Calculated properties

HfTiSiGeO8 [#44]
functional: HSE06 hybrid DFT
remark: doubtful: the cell and its end members may not have kept one structure
ΔE_mix vs. Imm2 HfTiGe2O8 and Imm2 HfTiSi2O8: 2.639 meV per atom